- zinc blende InP (F-43m, no. 216), Fe_In, neutral defect with 5 unpaired electrons: HSE06 (partly with r2SCAN force constants) + T-matrix and Boltzmann transport (remark: the same calculation in r2SCAN missed its lab check; leaves out scattering by the defect's spin or reorientation) lattice thermal conductivity (LTC) with 1 × 10^17 defects/cm^3 at T = 300 K 71.6 W/(m·K), lattice component of the thermal conductivity at 300 K with 1 × 10¹⁸ defects per cm³ 70.9 W/(m·K), lattice thermal conductivity at 300 K for a defect concentration of 1 × 10¹⁹ cm⁻³ 64.9 W/(m·K), κ_ph (T = 300 K, N_def = 1 × 10²⁰ cm⁻³) 40.7 W/(m·K), lattice thermal conductivity at 300 K for a defect concentration of 1 × 10²¹ cm⁻³ 16.7 W/(m·K)
- B1 MgO, F_i, -1 charge state, 1 × 10²⁰ defects per cm³, excluding phonon scattering by free carriers: PBEsol (partly with r2SCAN force constants) + T-matrix and Boltzmann transport (remark: the same calculation in r2SCAN missed its lab check on dopants that give free carriers; the defect's scattering is probably a little low; may not be converged in the phonon mesh) phonon thermal conductivity at 300 K including only the defect's force-constant perturbation and not its mass 34.9 W/(m·K)
- 4H-SiC (P63mc), As on Si's site, 4H polytype, quasi-cubic (k) Si site, charge +1, no free-carrier scattering, averaged over directions: PBEsol (partly with r2SCAN force constants) + T-matrix and Boltzmann transport (remark: the same calculation in r2SCAN missed its lab check on dopants that give free carriers; the defect's scattering is probably a little low) lattice thermal conductivity (LTC) with 1 × 10^17 defects/cm^3 at T = 300 K 425 W/(m·K), lattice component of the thermal conductivity at 300 K with 1 × 10¹⁸ defects per cm³ 417 W/(m·K), lattice thermal conductivity at 300 K for a defect concentration of 1 × 10¹⁹ cm⁻³ 364 W/(m·K), κ_ph (T = 300 K, N_def = 1 × 10²⁰ cm⁻³) 220 W/(m·K), lattice thermal conductivity at 300 K for a defect concentration of 1 × 10²¹ cm⁻³ 93.3 W/(m·K)
- 3C-GaP, C_Ga, q = -1, C relaxed off-site, no electron–phonon scattering, defect density 1e20 cm⁻³: r2SCAN + T-matrix and Boltzmann transport (remark: this method missed its lab check on dopants that give free carriers) LTC at 300 K with the defect modelled solely by its mass difference ΔM 71.1 W/(m·K)
- α-Ga2O3, Mg_Ga, -1 charge state, 1 × 10²⁰ defects per cm³, excluding scattering by free carriers, isotropic average: PBEsol (partly with r2SCAN force constants) + T-matrix and Boltzmann transport (remark: the same calculation in r2SCAN missed its lab check on dopants that give free carriers; the defect's scattering is probably a little low) κ_lat at 300 K with the defect modeled as a pure force-constant perturbation 15.1 W/(m·K)
- ZnInGaO4 (R3m), F on O's site, ordered model, (1 Ga + 3 Zn)-coordinated O site, charge +1, no free-carrier scattering, 1e20 defects/cm³, averaged over directions: PBEsol (partly with r2SCAN force constants) + T-matrix and Boltzmann transport (remark: the same calculation in r2SCAN missed its lab check on dopants that give free carriers; the real, disordered material conducts heat much less well) LTC at 300 K with the defect modelled solely by its mass difference ΔM 23.2 W/(m·K)
- wurtzite AlN (P63mc, no. 186), B_i, +1 charge state, 1 × 10²⁰ defects per cm³, excluding scattering by free carriers, isotropic average: r2SCAN + T-matrix and Boltzmann transport (remark: this method missed its lab check on dopants that give free carriers; the defect's scattering is probably a little low) κ_lat at 300 K with boundary scattering (L = 20 nm) 27.0 W/(m·K), κ_lat at 300 K with boundary scattering (L = 100 nm) 54.3 W/(m·K), κ_lat at 300 K with boundary scattering (L = 1000 nm) 94.9 W/(m·K)
- zinc blende Ge0.5Si0.5, ordered approximant: r2SCAN + Boltzmann transport (3- and 4-phonon and isotope scattering) (remark: not checked against measurements; the real, disordered material conducts heat much less well) κ_lat at 300 K with boundary scattering (L = 20 nm) 10.4 W/(m·K), κ_lat at 300 K with boundary scattering (L = 100 nm) 29.5 W/(m·K), κ_lat at 300 K with boundary scattering (L = 1000 nm) 73.0 W/(m·K)
- zinc-blende InAs (F-43m), interstitial H, charge +1, no free-carrier scattering: HSE06 (partly with r2SCAN force constants) + T-matrix and Boltzmann transport (remark: the same calculation in r2SCAN missed its lab check on dopants that give free carriers; the defect's scattering is probably a little low; rough, as an atom is too loosely held to be harmonic) lattice thermal conductivity (LTC) with 1 × 10^17 defects/cm^3 at T = 300 K 27.2 W/(m·K), lattice component of the thermal conductivity at 300 K with 1 × 10¹⁸ defects per cm³ 26.6 W/(m·K), lattice thermal conductivity at 300 K for a defect concentration of 1 × 10¹⁹ cm⁻³ 22.6 W/(m·K), κ_ph (T = 300 K, N_def = 1 × 10²⁰ cm⁻³) 13.6 W/(m·K), lattice thermal conductivity at 300 K for a defect concentration of 1 × 10²¹ cm⁻³ 5.94 W/(m·K)
- c-Si, As_Si, +1 charge state, 1 × 10²⁰ defects per cm³, excluding phonon scattering by free carriers: r2SCAN + T-matrix and Boltzmann transport (remark: this method missed its lab check on dopants that give free carriers) LTC at 300 K with the defect modelled solely by its mass difference ΔM 102 W/(m·K), κ_lat at 300 K with the defect modeled as a pure force-constant perturbation 158 W/(m·K)
- cubic In2O3, La_In, neutral defect on the C2 indium site: PBEsol (partly with r2SCAN force constants) + T-matrix and Boltzmann transport (remark: the same calculation in r2SCAN missed its lab check) lattice thermal conductivity (LTC) with 1 × 10^17 defects/cm^3 at T = 300 K 12.8 W/(m·K), lattice component of the thermal conductivity at 300 K with 1 × 10¹⁸ defects per cm³ 12.8 W/(m·K), lattice thermal conductivity at 300 K for a defect concentration of 1 × 10¹⁹ cm⁻³ 12.6 W/(m·K), κ_ph (T = 300 K, N_def = 1 × 10²⁰ cm⁻³) 11.4 W/(m·K), lattice thermal conductivity at 300 K for a defect concentration of 1 × 10²¹ cm⁻³ 7.80 W/(m·K)
- zinc-blende BP (F-43m), W on B's site, charge -1, no free-carrier scattering: HSE06 (partly with r2SCAN force constants) + T-matrix and Boltzmann transport (remark: the same calculation in r2SCAN missed its lab check on dopants that give free carriers; rough, as it's largely extrapolated to long waves; from a small supercell, whose images affect the defect strongly) lattice thermal conductivity at 300 K for a defect concentration of 1 × 10²¹ cm⁻³ 29.5 W/(m·K)
- zinc-blende AlAs (F-43m), Zn on Al's site, charge -1, no free-carrier scattering: HSE06 (partly with r2SCAN force constants) + T-matrix and Boltzmann transport (remark: the same calculation in r2SCAN missed its lab check on dopants that give free carriers; the defect's scattering is probably a little low) lattice thermal conductivity (LTC) with 1 × 10^17 defects/cm^3 at T = 300 K 99.9 W/(m·K), lattice component of the thermal conductivity at 300 K with 1 × 10¹⁸ defects per cm³ 98.1 W/(m·K), lattice thermal conductivity at 300 K for a defect concentration of 1 × 10¹⁹ cm⁻³ 85.2 W/(m·K), κ_ph (T = 300 K, N_def = 1 × 10²⁰ cm⁻³) 49.0 W/(m·K), lattice thermal conductivity at 300 K for a defect concentration of 1 × 10²¹ cm⁻³ 20.3 W/(m·K)
- zinc blende AsB, Cr_B, defect conc. 1E20/cm³, zero charge, 3 unpaired e⁻: PBEsol (partly with r2SCAN force constants) + T-matrix and Boltzmann transport (remark: the same calculation in r2SCAN missed its lab check; leaves out scattering by the defect's spin or reorientation; from a small supercell, whose images affect the defect strongly; rough, as an atom is too loosely held to be harmonic) κ_lat at 300 K with boundary scattering (L = 20 nm) 15.9 W/(m·K), κ_lat at 300 K with boundary scattering (L = 100 nm) 35.3 W/(m·K), κ_lat at 300 K with boundary scattering (L = 1000 nm) 53.2 W/(m·K)
- B4 OZn, Zr_Zn, +2 charge state, 1 × 10²⁰ defects per cm³, excluding scattering by free carriers, isotropic average: PBEsol (partly with r2SCAN force constants) + T-matrix and Boltzmann transport (remark: the same calculation in r2SCAN missed its lab check on dopants that give free carriers; the defect's scattering is probably a little low; the change in the bonds probably reaches beyond the atoms calculated) κ_lat at 300 K with boundary scattering (L = 20 nm) 8.64 W/(m·K), κ_lat at 300 K with boundary scattering (L = 100 nm) 15.3 W/(m·K), κ_lat at 300 K with boundary scattering (L = 1000 nm) 22.7 W/(m·K)
- ZB AsGa, Ni_Ga, charge state -1, 2 unpaired electrons, free-carrier scattering neglected: r2SCAN + T-matrix and Boltzmann transport (remark: this method missed its lab check on dopants that give free carriers; the defect's scattering is probably a little low; leaves out scattering by the defect's spin or reorientation) lattice thermal conductivity (LTC) with 1 × 10^17 defects/cm^3 at T = 300 K 42.4 W/(m·K), lattice component of the thermal conductivity at 300 K with 1 × 10¹⁸ defects per cm³ 41.0 W/(m·K), lattice thermal conductivity at 300 K for a defect concentration of 1 × 10¹⁹ cm⁻³ 34.7 W/(m·K), κ_ph (T = 300 K, N_def = 1 × 10²⁰ cm⁻³) 21.5 W/(m·K), lattice thermal conductivity at 300 K for a defect concentration of 1 × 10²¹ cm⁻³ 8.12 W/(m·K)
- α-Al2O3 (R-3c, no. 167), Nb_Al, +2 charge state, 1 × 10²⁰ defects per cm³, excluding phonon scattering by free carriers: PBEsol (partly with r2SCAN force constants) + T-matrix and Boltzmann transport (remark: the same calculation in r2SCAN missed its lab check on dopants that give free carriers; the defect's scattering is probably a little low; may not be converged in the phonon mesh) κ_L (⊥ c, 300 K) 26.2 W/(m·K), lattice thermal conductivity along the c axis at 300 K 26.1 W/(m·K)
- diamond-cubic Ge (Fd-3m), In on Ge's site, charge -1, no free-carrier scattering, 1e20 defects/cm³: PBEsol (partly with r2SCAN force constants) + T-matrix and Boltzmann transport (remark: the same calculation in r2SCAN missed its lab check on dopants that give free carriers; the host's gap nearly or wholly closes in this functional) LTC at 300 K with the defect modelled solely by its mass difference ΔM 45.3 W/(m·K), κ_lat at 300 K with the defect modeled as a pure force-constant perturbation 40.3 W/(m·K)
- monoclinic HfO2 (P21/c), Y on Hf's site, charge -1, no free-carrier scattering, 1e20 defects/cm³, averaged over directions: HSE06 (partly with r2SCAN force constants) + T-matrix and Boltzmann transport (remark: the same calculation in r2SCAN missed its lab check on dopants that give free carriers; the defect's scattering is probably a little low; the host's anharmonic force constants fit less well than usual) κ_lat at 300 K with the defect modeled as a pure force-constant perturbation 12.5 W/(m·K)
- rutile SnO2 (P42/mnm), Fe on Sn's site, charge +1, 3 unpaired electrons, no free-carrier scattering, 1e20 defects/cm³, averaged over directions: PBEsol (partly with r2SCAN force constants) + T-matrix and Boltzmann transport (remark: the same calculation in r2SCAN missed its lab check on dopants that give free carriers; the defect's scattering is probably a little low; leaves out scattering by the defect's spin or reorientation; the change in the bonds probably reaches beyond the atoms calculated; sensitive to a small gap between the defect's levels) κ_lat at 300 K with the defect modeled as a pure force-constant perturbation 31.6 W/(m·K)
- monoclinic O2Zr (P21/c, no. 14), Al_Zr, -1 charge state, 1 × 10²⁰ defects per cm³, excluding scattering by free carriers, isotropic average: PBEsol (partly with r2SCAN force constants) + T-matrix and Boltzmann transport (remark: the same calculation in r2SCAN missed its lab check on dopants that give free carriers; the defect's scattering is probably a little low; the host's anharmonic force constants fit less well than usual) κ_lat at 300 K with boundary scattering (L = 20 nm) 4.66 W/(m·K), κ_lat at 300 K with boundary scattering (L = 100 nm) 6.71 W/(m·K), κ_lat at 300 K with boundary scattering (L = 1000 nm) 8.76 W/(m·K)
- beta-N4Si3 (P63/m, no. 176), Be_Si, -2 charge state, excluding phonon scattering by free carriers, isotropic average: r2SCAN + T-matrix and Boltzmann transport (remark: this method missed its lab check on dopants that give free carriers; the defect's scattering is probably a little low; the change in the bonds probably reaches beyond the atoms calculated; this method makes the pure crystal's conductivity far too high) lattice thermal conductivity (LTC) with 1 × 10^17 defects/cm^3 at T = 300 K 205 W/(m·K), lattice component of the thermal conductivity at 300 K with 1 × 10¹⁸ defects per cm³ 204 W/(m·K), lattice thermal conductivity at 300 K for a defect concentration of 1 × 10¹⁹ cm⁻³ 198 W/(m·K), κ_ph (T = 300 K, N_def = 1 × 10²⁰ cm⁻³) 161 W/(m·K), lattice thermal conductivity at 300 K for a defect concentration of 1 × 10²¹ cm⁻³ 84.8 W/(m·K)
- C (Fd-3m, no. 227), substitutional vanadium, q = +1, V relaxed off-site, no electron–phonon scattering, defect density 1e20 cm⁻³: HSE06 (partly with r2SCAN force constants) + T-matrix and Boltzmann transport (remark: the same calculation in r2SCAN missed its lab check on dopants that give free carriers; from a small supercell, whose images affect the defect strongly) LTC at 300 K with the defect modelled solely by its mass difference ΔM 787 W/(m·K), κ_lat at 300 K with the defect modeled as a pure force-constant perturbation 979 W/(m·K)